Calculated properties

Ag2S (space group P212121), (001) surface, 10.6 Å film by PBEsol+D3 (remark: doubtful: it includes the strain energy of another functional's geometry) → surface energy 1.06 J/m²
MgNSc₂ (space group #194), (101̄0)-oriented surface, 5.5 Å thick by PET-OMAD-S (machine-learned potential) → surface energy 1.30 J/m²
L12 ZrAl3 (space group Pm-3m), (111) surface, 9.4 Å film by LDA (remark: doubtful: it includes the strain energy of another functional's geometry) → surface energy 1.28 J/m²
Al₅Ni₂TaTi₂ (space group #127), (101)-oriented surface, 7.1 Å thick by AM05 (remark: doubtful: it includes the strain energy of another functional's geometry) → surface energy 2.52 J/m²
AuCsTe (space group #51), (001)-oriented surface, 14.5 Å thick by HSE03+SOC (remark: doubtful: it includes the strain energy of another functional's geometry) → surface energy 0.07 J/m²
ScTiCo2 (space group P4/mmm), (110) surface, 8.4 Å film by r²SCAN (remark: doubtful) → surface energy 2.09 J/m²
AlCo₂Ru (space group #225), (110)-oriented surface, 8.2 Å thick by r²SCAN (remark: doubtful) → surface energy 2.39 J/m²
Cu₂GeSe₃ (space group #36), (100)-oriented surface, 11.7 Å thick by HSE → surface energy 0.17 J/m²
O₄ScTa (space group #31), (100)-oriented surface, 5.9 Å thick by r²SCAN+rVV10 (remark: doubtful: it includes the strain energy of another functional's geometry) → surface energy 0.66 J/m²
Al₄Ir₅Zn (space group #123), (110)-oriented surface, 8.4 Å thick by r²SCAN → surface energy 2.33 J/m²
Ti2CrCo (space group P4/mmm), (110) surface, 10.4 Å film by MACE-MPA-0 (machine-learned potential) → surface energy 2.01 J/m²
Mo₃TaTi₂ (space group #156), (112̄0)-oriented surface, 9.1 Å thick by EAM (force field) → surface energy 1.90 J/m²
Ti3PdAl2 (space group Cmmm), (100) surface, 9.5 Å film by LDA (remark: doubtful: it includes the strain energy of another functional's geometry) → surface energy 2.13 J/m²
Fe3Al2 (space group Fdd2), (100) surface, 6.4 Å film by r²SCAN (remark: doubtful: it includes the strain energy of another functional's geometry) → surface energy 1.88 J/m²
Be₂MgP₂ (space group #164), (101̄1)-oriented surface, 14.0 Å thick by HSE → surface energy 0.59 J/m²
Mo₅Pt₄ (space group #139), (110)-oriented surface, 11.8 Å thick by optPBE-vdW (remark: doubtful: it includes the strain energy of another functional's geometry) → surface energy 2.22 J/m²